sodium magnesium iron fluoride (Na4MgFe3F12) (Im-3m) was studied in PBE+U, where its net magnetization equals 0.60 μB per atom.